First-principles data

According to HSE06, a Zr-for-Al substitution in Al2MgO4 spinel [Fd-3m] (remark: this method missed its lab check on levels) has a spectral width of the emission at T = 300 K (h⁺ capture, initial q = 0) of 0.77 eV.

At the PBEsol (partly with r²SCAN force constants) + T-matrix level, a H-for-O substitution in bixbyite In2O3 [Ia-3] (q = +1) (remark: not checked against measurements; the defect's scattering is probably a little low; a charged defect's resonance can depend on the cell's size; rough, as an atom is too loosely held to be harmonic) shows a first (lowest) phonon-scattering resonance frequency, from phase shifts, whether sharp or broad of 2.0 THz.

At the HSE06 level, a V_O–2F complex near the Al2O3/cation-terminated In0.5Ga0.5As(001) interface (0.1 Å into the In0.5Ga0.5As from interface 1, its upper cation-terminated (001) face against Al2O3) (remark: one site in one model) shows a M_tot (spin) for charge state -2 of 0.00 μB.

At the PBEsol ΔSCF on r²SCAN+rVV10 geometries level, a surface Al atom (bonded to 3 O, and to Cl of the adsorbate; 0.2 Å below the adsorbate-free surface's top heavy atom) beside intact adsorbed AlCl3 on bare non-crystalline Al2O3 (θ = 0.90 nm⁻²) (remark: its lab check passed, but had no case like this; one small patch, and a learned potential made the glass; partly dissociated, with a bond stretched by over 18%; its calibration, in a metal, may not carry over; a bond of the surface opens) shows an Al 2p3/2 core ionization energy (relative to the vacuum level of the surface with no adsorbate, calibrated using one experimental peak) of 80.24 eV.

At the r2SCAN level, intermetallic RhAl [Pm-3m] (shear plane (110), shear direction [001], remaining stresses zero) (remark: past the first instability in r2SCAN) shows a Cauchy shear stress at 21% shear strain of 17.1 GPa, a Cauchy shear stress at 24.5% shear strain of 17.7 GPa, a Cauchy shear stress at 28% shear strain of 17.9 GPa, a Cauchy shear stress at 31.5% shear strain of 17.5 GPa and a Cauchy shear stress at 35% shear strain of 16.7 GPa.

According to r²SCAN with HSE06 band edges, a Cr-for-Zr substitution in zircon-type O4SiZr (remark: a further charge may be stable; the carriers may be the host's own; a charge may not be stable; this method missed its lab check) has a most positive stable charge state of 2 e.

According to rev-vdW-DF2 with HSE06 band edges, an interstitial Au atom in cubic AsB (Δμ_i = 0 for all elements, relative to the elemental phases) (remark: a lower state may be missing; not checked against measurements) has an energy of defect formation with the Fermi level at the gap centre of 7.35 eV and an energetically most favorable charge state, Fermi level halfway between VBM and CBM of 1 e.

According to RPBE//r²SCAN+rVV10, the etch step (*O)3Si(NH2) + HCl(g) → (*O)3SiCl + NH3(g) (HCl replacing NH2) on SiO2(101) surface in the α-cristobalite phase with a silanol number of 4.9 OH/nm² (single silanols) (cell area 1.63 nm²) (remark: r2SCAN+rVV10 missed its lab check on barriers; a higher saddle may lie on the way; the saddle covers only a later part of the step) has an activation energy E_a with respect to the adsorbed reactant state of 0.89 eV.

According to HSE06 at r²SCAN's lattice, a Mg–S defect pair (Mg_Si–S_C) in 4H-CSi (4H polytype, charge 0, C3v symmetry, local vibrational mode: the highest of 3, mostly of atoms other than the defect's Mg, 2-fold degenerate) (remark: may lie within the host's longitudinal optical band) has a harmonic frequency ω of 984 1/cm.

According to PBEsol ΔSCF on r²SCAN geometries, a N–Ta defect pair (N_O–Ta_Zr) in monoclinic O2Zr [P21/c] (charge 0, on the O site with 4 Zr at 2.15 to 2.27 Å, atom: Ta with 1 N at 1.98 Å and 6 O at 1.98 to 2.23 Å, part of the defect) (remark: such values missed their lab check, which had only other elements; the frozen core may make Ta's shifts 10 to 20% too large) has a Ta 4f core-level shift with respect to Ta_Zr in the +1 charge state of -0.76 eV.

At the PBEsol level, diffusion of the pair of substitutional Ag and a vacancy on Si sites along the (114)[1-10] symmetric tilt grain boundary in C11b WSi2 (remark: not checked against measurements; may be too low, as the bulk's cell is small) shows a migration barrier in the easiest direction minus the bulk's, plus the segregation energy of -2.86 eV.

At the HISS level, oxygen-vacancy–sulfur complex near the interface of an amorphous HfO2 film on amorphous InGaZnO4 (0.8 Å deep in a-InGaZnO4, measured from interface 1) (remark: one site in one model; a nearby site is lower; a lower state of another sort isn't counted; includes a wider rearrangement of the stack; a lower structure may be missing; the passivant doesn't stay bonded at the defect; an unsure charge correction; not checked against measurements) shows an E_b(S) at E_F = E_V of a-InGaZnO4 (vs. free S atom, E_b > 0 means bound) of 12.82 eV and a binding energy with respect to atomic S (positive = exothermic binding) at E_F = E_V + E_g/2 of amorphous InGaZnO4 of 5.71 eV.

At the HISS level, P on Si's site with added H near the interface of nitrided SiO2 on 4H-SiC(11-20) (2.2 Å into the 4H-SiC from interface 1) (remark: one site in one model; a metastable level in HSE06; its depth differs with its charge; the same calculation in HSE06 missed its lab check) shows a defect level (+2/+1) above E_V of 4H-SiC of 2.99 eV and a defect level (+1/0) above E_V of 4H-SiC of 2.12 eV.

At the optB88-vdW on rev-vdW-DF2 geometries level, an ordered monolayer of the phosphonic acid C4H11O3P (R-PO(OH)2 → RPO3H* + ½ H2, R = butyl) on unmodified RuAl (110) surface (surface density 3.99 molecules per nm², 1 in each cell) (remark: this kind of calculation missed its lab check; r2SCAN+rVV10's magnetism here may be an artefact; such changes were mostly too negative; noisy by about 0.05 eV) shows a work-function modification Δϕ due to the coating of -1.02 eV.

At the LDA level, polar orthorhombic (Pca21) HfO2 with Li on 6.25% of the cation sites and compensating vacancies on 4.69% of the O sites (stress-free, one quasi-random Hf30Li2O61 cell, uniform polarization reversal with oxygen crossing the cation planes, through Pbcm) (remark: not checked against measurements) shows a ΔE_sw (switching barrier) of 172.5 meV per formula unit, a ΔE between final and initial polarization states, E_final − E_initial, with dopants kept on their original sites of 23.5 meV per formula unit and a spontaneous polarisation along c, taken as half the switched charge of 70.4 μC/cm².

At the DD-RSH-CAM level, a Zr-for-Sb substitution in BiSbTe3 [P2/m] (alloy with an ordered atomic arrangement) shows a nearest-neighbor Zr-Te distance (charge state +1) of 2.92 Å and a displacement of Zr from the lattice site in charge state +1 of 0.15 Å.